Computed values

Q: What does DFT (r2SCAN) give for tetragonal CrCs₃FO₄ (space group I4/mcm)?
A: The energy required to liberate one O₂ molecule is 5.88 eV per molecule and the first-step weight loss due to O₂ release is 2.5 %.

Q: What does DFT (r2SCAN) give for monoclinic FeNa₂O₃ (space group C2) (species: O2)?
A: The energy required to liberate one O₂ molecule is 2.27 eV per molecule and the first-step weight loss due to O₂ release is 3.6 %.